DFT results

Q: What does PET-OMAD-S (machine-learned potential) give for W6PdZn (space group P4/mmm, no. 123)?
A: The bulk modulus is 286 GPa.

Task: estimate the GGA-PBE result for hcp Au (space group P63/mmc, no. 194) ([1-100]–[0001] shear strain: +5.4%) (remark: doubtful).
Answer: energy relative to the unstrained cell 3.955 meV/atom